| Compound | Symmetry | System | Functional | Remark | Result |
|---|---|---|---|---|---|
| GaP | F-43m | recoil event initiated on the phosphorus sublattice, single 39.1 eV recoil along [0.32 -0.48 1] in a 144-atom cell at 0 K, 4-fold Ga coordination, launched 26° from the vector to a bonded neighbour, initial line of flight passing 1.0 Å from the Ga atom 2.1 Å ahead | r2SCAN molecular dynamics | may be off, as a trajectory didn't conserve energy well | recoil atom displacement after 433.76 fs 7.28 Å; recoil atom displacement after 653.52 fs 6.64 Å; recoil atom displacement after 976.95 fs 6.60 Å; recoil atom displacement after 1467.4 fs 6.91 Å |
| InP | F-43m | recoiling In atom, bonded to 4 P, 144-atom cell at 0 K, kicked along [-1 -0.72 0.65], 11° from pointing at a bonded neighbour, on a line that passes 0.5 Å from the P atom 2.5 Å ahead, one trajectory after a recoil of 17.2 eV | r2SCAN molecular dynamics | - | recoil atom displacement after 73.48 fs 2.29 Å; recoil atom displacement after 110.25 fs 2.87 Å; recoil atom displacement after 166.73 fs 3.41 Å; recoil atom displacement after 251.06 fs 3.79 Å; recoil atom displacement after 370.88 fs 3.50 Å; recoil atom displacement after 557.96 fs 1.48 Å |
| HfO2 | - | recoil event initiated on the hafnium sublattice, monoclinic P2_1/c baddeleyite structure with a < b < c and β = 99°, CN = 7 (O), 192-atom cell, 0 K, knock-on direction [-0.66 0.46 -1], 10° off aiming at a bonded neighbour, line of flight 0.4 Å from the O atom 2.2 Å in front, one MD trajectory after a 61.6 eV recoil | r2SCAN molecular dynamics | - | recoil atom displacement after 1043.43 fs 4.99 Å |
| Sb2Te3 | - | recoil event initiated on the tellurium sublattice, tetradymite structure, recoil atom with 3 Sb bonds, 140-atom supercell at 0 K, r2SCAN+rVV10 equilibrium lattice, kicked along [-1 0.34 0.66 -0.45], 100° off the nearest bond, line of flight 1.7 Å from the Te atom 3.5 Å ahead, one trajectory, recoil energy 17.2 eV | r2SCAN molecular dynamics | - | recoil atom displacement after 881.63 fs 2.22 Å |
| GaInAs2 | - | recoil event initiated on the arsenic sublattice, zinc blende with CuAu ordering, recoil atom bonded to 2 Ga and 2 In, 144-atom cell, T = 0 K, recoil along [-1 0.25 0.08], 41° away from the closest nearest-neighbour bond direction, passing 1.6 Å from the Ga atom 1.9 Å ahead, one MD trajectory, recoil energy 17.2 eV | r2SCAN molecular dynamics | - | recoil atom displacement after 60.73 fs 3.05 Å; recoil atom displacement after 88.75 fs 3.71 Å; recoil atom displacement after 135.74 fs 4.10 Å; recoil atom displacement after 203.97 fs 4.59 Å; recoil atom displacement after 305.68 fs 4.36 Å; recoil atom displacement after 452.74 fs 3.96 Å |
| GaSb | F-43m | recoil event initiated on the gallium sublattice, struck atom bonded to 4 Sb, 8.29 eV transferred, single event, 144 atoms per cell, 0 K, initial momentum ~3° off [110] and 38° off the direction to a bonded atom, Ga lying 4.3 Å downrange at a lateral offset of 0.2 Å | r2SCAN molecular dynamics | - | recoil atom displacement after 60.65 fs 2.10 Å; recoil atom displacement after 89.26 fs 2.80 Å; recoil atom displacement after 128.85 fs 3.51 Å; recoil atom displacement after 196.35 fs 4.03 Å; recoil atom displacement after 293.85 fs 4.56 Å; recoil atom displacement after 436.35 fs 5.44 Å |